Computed values

Q: What does r²SCAN on r²SCAN+rVV10 geometries give for a surface Si atom (bonded to 3 N, and to C of the adsorbate; 0.2 Å below the adsorbate-free surface's top heavy atom; one of 3 alike) beside reacted AlEt3 (split into Al (on N) and 3 × C2H5 (on Si)) on pristine (0001) facet of β-phase Si<sub>3</sub>N<sub>4</sub> (adsorbate coverage of 0.67 per nm²) (remark: the surface is metastable, as it has a lower form; other products may be lower)?
A: The ground-state partial charge on Si from Bader analysis is 2.96 e, the Bader atomic charge q(Si) in the core-hole final state, hole charge counted is 2.52 e and the spread of the Si 2p3/2 initial-state shifts across like atoms (highest minus lowest) is 0.10 eV.

Q: What does PBEsol ΔSCF on r²SCAN+rVV10 geometries give for a surface In atom (bonded to 2 P, and to F and Cl of the adsorbate; 0.7 Å below the adsorbate-free surface's top heavy atom) beside reacted ClF3 (split into Cl (on In and P), 2 × F (on In) and F (on P)) on clean (110)-oriented InP surface (adsorbate coverage of 0.68 per nm²) (remark: its lab check passed, but had no case like this; its calibration, in a metal, may not carry over; other products may be lower)?
A: The E<sub>B</sub>(In 3d5/2) (adsorbate-free surface E<sub>vac</sub> = 0, calibrated to one experimental line) is 449.71 eV.

Q: What does harmonic transition-state theory on r²SCAN+rVV10//rev-vdW-DF2 give for HCOOH* → COOH* + H* on EtCp-precovered Rh(211) (1.7 EtCp/nm²) (surface cell area 1.78 nm²) (remark: the same calculation in rev-vdW-DF2 missed its lab check on clean surfaces' barriers; the slab's lower magnetic state isn't used)?
A: The log10 of the forward rate coefficient in s⁻¹ at 200 °C is 12.2, the log10 of the forward rate coefficient in s⁻¹ at 300 °C is 12.2, the log10 of the forward rate coefficient in s⁻¹ at 400 °C is 12.2 and the log10 of the site-normalized backward rate constant in s⁻¹ at unit coverages, 300 °C is 5.2.

Q: What does HSE06 on r²SCAN geometries give for a Zn atom (bonded to 4 O; 3.24 Å from the defect) at an O vacancy holding one H (charge +1; as H on metal; the missing O was bonded to 1 Ga and 2 Zn; nearest metals Zn at 1.7 Å, Zn at 1.9 Å, Ga at 2.4 Å, Zn at 2.8 Å and Zn at 2.8 Å) in amorphous Ga-Zn-O with Ga:Zn = 1:5 (remark: such values missed their lab check; a learned potential made the glass)?
A: The C_Q (e²qQ/h) of ⁶⁷Zn is -15.3 MHz.

Task: estimate the r²SCAN+rVV10 result for the band of the bend of OH bonded to Hf and Si (one mode per cell) at the reacting site after the step O-HfCl3* + tBuOH → O-HfCl2(OtBu)* + HCl (earlier: HfCl4 binds at O-H and loses Cl as HCl) on α-cristobalite SiO2(101) with 4.9 single silanols per nm² (1.6 nm² cell) (remark: not checked against measurements; the product may have lower forms).
Answer: IR band intensity per simulation cell (electric field along the surface normal) 280 km/mol

Task: estimate the r²SCAN+rVV10 result for SiHCl<sub>3</sub> on clean Ta(110) (coverage 0.81 per nm², reacted: split into SiCl (on Ta), H (on Ta) and 2 × Cl (on Ta), 1 Si-H and 2 Si-Cl bonds opened) (remark: this method missed its lab check; other products may be lower).
Answer: energy of reactive adsorption from the gas phase, negative for exothermic adsorption -6.69 eV

Q: What does r²SCAN on HSE06 geometries give for the Mg<sub>Hf</sub>-Nb<sub>Hf</sub> complex in monoclinic HfO<sub>2</sub> (charge 0, spin 1/2, about C1 symmetry, nucleus: Hf with 7 O at 2.03 to 2.23 Å, 2.17 Å from the atom with the most spin) (remark: this charge is never the stable one; the isotropic part lacks core polarization)?
A: The ¹⁷⁷Hf isotropic hyperfine parameter a<sub>iso</sub> is -19.0 MHz and the dipolar ¹⁷⁷Hf hyperfine coupling constant T (A∥ = a<sub>iso</sub> + 2T) is -0.76 MHz.

Task: estimate the PBEsol result for the step along [0001] on the (10-10) surface of Co [P63/mmc] (unreconstructed, terrace ending in a close pair of planes, one layer high, from the vicinal (4-1-30) surface with terraces 8.6 Å wide, lowest-energy edge termination in PBEsol, whose least coordinated atom is Co with 7 neighbours, mean over the Co atoms with 8 neighbours within 2.92 Å).
Answer: displacement Δz from the ideal bulk site along the outward normal of the vicinal surface -0.06 Å, average relative bond-length change Δd/d<sub>bulk</sub> -1.1 %, ε<sub>d</sub> − E<sub>F</sub> (occupied states only) -2.08 eV and local magnetic moment 1.79 Bohr magnetons

Q: What does PBEsol give for the N<sub>i</sub>-V<sub>Zr</sub> complex in Zr<sub>2</sub>Si [I4/mcm, #140] (remark: not checked against measurements)?
A: The relative formation energy of N (most stable site = 0) under extreme Zr-rich conditions, at which a native defect forms at no energy cost is 4.94 eV, the relative formation energy of N (most stable site = 0) under extreme Si-rich conditions, at which a native defect forms at no energy cost is 2.82 eV and the ΔE<sub>f</sub> relative to the most stable N site (midpoint chemical potentials) is 3.74 eV.

Q: What does one-shot HSE06 on r²SCAN+rVV10 orbitals and geometries give for a polar o-phase (Pca21) ZrO<sub>2</sub> (010) film with 6 layers of metal ions and vacuum on both sides (polar axis c, 2×1 cell, bare, doped with 2 N for O and 1 O vacancy per 54 Å² cell, dopants in the middle layers) (remark: not checked against measurements; the k-mesh can miss a band edge)?
A: The energy from the valence band maximum to the vacuum level (average of both surfaces) is 8.52 eV, the electron affinity averaged over both surfaces is 3.84 eV and the calculated band-gap energy (counting any surface states) is 4.67 eV.

Task: estimate the HSE06//r²SCAN+rVV10 result for F/Si(111), coverage 3.9 F nm⁻², adsorbed on the clean 2×2 adatom/rest-atom reconstruction (1.53 nm² surface cell) (remark: r2SCAN+rVV10 missed its lab check on level shifts).
Answer: E<sub>HOMO</sub> of the slab's top half (vs. vacuum level) -6.11 eV and LUMO level of the upper half of the slab relative to vacuum -4.75 eV

Task: estimate the HSE06 on r²SCAN+rVV10 geometries result for polar orthorhombic ZrO<sub>2</sub> (space group 29) with cation-site La at 6.25% and compensating O vacancies on 1.56% of the O sublattice ((001) thin film, in-plane biaxial strain -1%, one Zr<sub>30</sub>La<sub>2</sub>O<sub>63</sub> quasirandom supercell, homogeneous ferroelectric switching with the path passing through the tetragonal polymorph) (remark: not checked against measurements; the reversed state isn't stable).
Answer: energy barrier to the tetragonal phase 24.9 meV per formula unit